Within RPBE//rev-vdW-DF2, the reaction Ru(dmbd)* + O* → Ru* + CH3C(CH2)C(CH2)(CH3)O* on Ru(0001) (dmbd: 2,3-dimethylbutadiene) (remark: this method puts whole depositions too far uphill) is found to have a reaction energy for separately adsorbed reactants and products of 1.79 eV.